DFT results

Within derived from HSE06, and from the study of a defect (r2SCAN, against HSE06's band edges, with one trapped carrier's self-interaction removed), Li_Zn in triclinic Cs8Zn11GeS16 (P1) is found to have a distance from the dopant's acceptor transition level to the nearer of the VBM and CBM of 1.24 eV.
Na on Sr's site in Sr12Ga4Al10O32Te (I-4) was studied in derived from HSE06, and from the study of a defect (r2SCAN, against HSE06's band edges, with one trapped carrier's self-interaction removed), where its distance from the dopant's acceptor transition level to the nearer of the VBM and CBM equals 1.08 eV.
Ga on Ge's site in ZnGe2I6 (Pm) was studied in derived from HSE06, and from the study of a defect (r2SCAN+rVV10, against HSE06's band edges), where its distance from the dopant's acceptor transition level to the nearer of the VBM and CBM equals 1.05 eV.
Be_B in rhombohedral WB6O12 (R-3) was studied in derived from HSE06, and from the study of a defect (r2SCAN+rVV10, against HSE06's band edges), where its distance from the dopant's acceptor transition level to the nearer of the VBM and CBM equals 1.56 eV.
Within derived from HSE06, and from the study of a defect (r2SCAN, against HSE06's band edges, with one trapped carrier's self-interaction removed), Ge_As in triclinic CsAlAs2Se5 (P1) is found to have a distance from the dopant's acceptor transition level to the nearer of the VBM and CBM of 1.06 eV.
Within derived from HSE06, and from the study of a defect (r2SCAN, against HSE06's band edges), Ca_La in orthorhombic La3VO7 (Pnma) is found to have a distance from the dopant's acceptor transition level to the nearer of the VBM and CBM of 1.04 eV.
Within derived from HSE06, and from the study of a defect (r2SCAN, against HSE06's band edges, with one trapped carrier's self-interaction removed), Ge on As's site in KAlAs2S5 (P1) is found to have a distance from the dopant's acceptor transition level to the nearer of the VBM and CBM of 1.24 eV.
Ga_Ge in monoclinic ordered Hg0.5Zn0.5GeO3 (C2/c) was studied in derived from HSE06, and from the study of a defect (r2SCAN, against HSE06's band edges, with one trapped carrier's self-interaction removed), where its distance from the dopant's acceptor transition level to the nearer of the VBM and CBM equals 1.01 eV.
Within derived from HSE06, and from the study of a defect (r2SCAN, against HSE06's band edges, with one trapped carrier's self-interaction removed), Li on Zn's site in Mg2CdZn7Te2O16 (C2221) is found to have a distance from the dopant's acceptor transition level to the nearer of the VBM and CBM of 1.06 eV.
B_Si in monoclinic CaGaSiN3 (Cc) was studied in derived from HSE06, and from the study of a defect (r2SCAN, against HSE06's band edges), where its distance from the dopant's acceptor transition level to the nearer of the VBM and CBM equals 1.23 eV.
Within derived from HSE06, and from the study of a defect (r2SCAN, against HSE06's band edges, with one trapped carrier's self-interaction removed), Li_Mg in orthorhombic Mg3B2N4 (C222) is found to have a distance from the dopant's acceptor transition level to the nearer of the VBM and CBM of 1.52 eV.
Zn_Ga in tetragonal MgGa2SiN4 (I-42m) was studied in derived from HSE06, and from the study of a defect (r2SCAN, against HSE06's band edges), where its distance from the dopant's acceptor transition level to the nearer of the VBM and CBM equals 1.02 eV.
Within derived from HSE06, and from the study of a defect (r2SCAN+rVV10, against HSE06's band edges, with one trapped carrier's self-interaction removed), Na_Cd in orthorhombic Cd2ZnSe3 (Pnma) is found to have a distance from the dopant's acceptor transition level to the nearer of the VBM and CBM of 0.32 eV.
K on Ba's site in Ba2MgH2Se2 (I4/mmm) was studied in derived from HSE06, and from the study of a defect (r2SCAN, against HSE06's band edges), where its distance from the dopant's acceptor transition level to the nearer of the VBM and CBM equals 1.46 eV.
Within derived from HSE06, and from the study of a defect (r2SCAN, against HSE06's band edges), Na on Mg's site in MgC2 (P42/mnm) is found to have a distance from the dopant's acceptor transition level to the nearer of the VBM and CBM of 0.80 eV.
Within derived from HSE06, and from the study of a defect (r2SCAN+rVV10, against HSE06's band edges, with one trapped carrier's self-interaction removed), Be_Al in triclinic AlSbI4Br2 (P-1) is found to have a distance from the dopant's acceptor transition level to the nearer of the VBM and CBM of 1.15 eV.
Pb_Bi in rhombohedral YBi3O6 (R-3) was studied in derived from HSE06, and from the study of a defect (r2SCAN, against HSE06's band edges), where its distance from the dopant's acceptor transition level to the nearer of the VBM and CBM equals 1.05 eV.
Within derived from HSE06 and from a hydrogen-like model (on r2SCAN+rVV10's band mass), Na_Cd in orthorhombic Cd2ZnTe2Se (Cmc2_1) is found to have a distance from the dopant's acceptor transition level to the nearer of the VBM and CBM of 0.06 eV.
As_Se in monoclinic ordered Sn0.25Ge0.75Se2O6 (P2_1/c) was studied in derived from HSE06, and from the study of a defect (r2SCAN+rVV10, against HSE06's band edges, with one trapped carrier's self-interaction removed), where its distance from the dopant's acceptor transition level to the nearer of the VBM and CBM equals 2.48 eV.
Li_Zn in tetragonal PbZn2O4 (P4_122) was studied in derived from HSE06, and from the study of a defect (r2SCAN+rVV10, against HSE06's band edges, with one trapped carrier's self-interaction removed), where its distance from the dopant's acceptor transition level to the nearer of the VBM and CBM equals 0.71 eV.
In_Sn in monoclinic Mg3HfSn4I18 (C2) was studied in derived from HSE06, and from the study of a defect (r2SCAN+rVV10, against HSE06's band edges), where its distance from the dopant's acceptor transition level to the nearer of the VBM and CBM equals 1.01 eV.
Ga_Ge in orthorhombic RbGeOF (Pna2_1) was studied in derived from HSE06, and from the study of a defect (r2SCAN+rVV10, against HSE06's band edges), where its distance from the dopant's acceptor transition level to the nearer of the VBM and CBM equals 2.07 eV.
Li_Zn in tetragonal CuZn2AlTe4 (I-42m) was studied in derived from HSE06 and from a hydrogen-like model (on r2SCAN+rVV10's band mass), where its distance from the dopant's acceptor transition level to the nearer of the VBM and CBM equals 0.05 eV.
Within derived from HSE06, and from the study of a defect (r2SCAN, against HSE06's band edges, with one trapped carrier's self-interaction removed), Zn on Ga's site in KNa3Ga4O8 (P-4) is found to have a distance from the dopant's acceptor transition level to the nearer of the VBM and CBM of 2.08 eV.
Li_Mg in cubic PbMg2O4 (Fd-3m) was studied in derived from HSE06, and from the study of a defect (r2SCAN, against HSE06's band edges, with one trapped carrier's self-interaction removed), where its distance from the dopant's acceptor transition level to the nearer of the VBM and CBM equals 0.97 eV.
Be_Al in orthorhombic YAl7N8 (Pmc2_1) was studied in derived from HSE06, and from the study of a defect (r2SCAN, against HSE06's band edges), where its distance from the dopant's acceptor transition level to the nearer of the VBM and CBM equals 1.47 eV.
Na_Mg in triclinic LiMg15Al2Te18 (P-1) was studied in derived from HSE06, and from the study of a defect (r2SCAN, against HSE06's band edges), where its distance from the dopant's acceptor transition level to the nearer of the VBM and CBM equals 1.05 eV.
Al_Ti in monoclinic CsTlTi2O5 (Cm) was studied in derived from HSE06, and from the study of a defect (r2SCAN, against HSE06's band edges, with one trapped carrier's self-interaction removed), where its distance from the dopant's acceptor transition level to the nearer of the VBM and CBM equals 1.31 eV.
Within derived from HSE06, and from the study of a defect (r2SCAN, against HSE06's band edges, with one trapped carrier's self-interaction removed), Be_Al in tetragonal Sr10Ca2Ga4Al10O32Te (I-4) is found to have a distance from the dopant's acceptor transition level to the nearer of the VBM and CBM of 1.16 eV.
Within derived from HSE06, and from the study of a defect (r2SCAN+rVV10, against HSE06's band edges), K_Ba in monoclinic BaLaHOF2 (P2_1/m) is found to have a distance from the dopant's acceptor transition level to the nearer of the VBM and CBM of 2.26 eV.
Within derived from HSE06, and from the study of a defect (r2SCAN+rVV10, against HSE06's band edges), Li_Be in triclinic BePtBr6 (P1) is found to have a distance from the dopant's acceptor transition level to the nearer of the VBM and CBM of 0.94 eV.
Li_Mg in tetragonal AgMg2AlTe4 (I-42m) was studied in derived from HSE06, and from the study of a defect (r2SCAN+rVV10, against HSE06's band edges, with one trapped carrier's self-interaction removed), where its distance from the dopant's acceptor transition level to the nearer of the VBM and CBM equals 0.41 eV.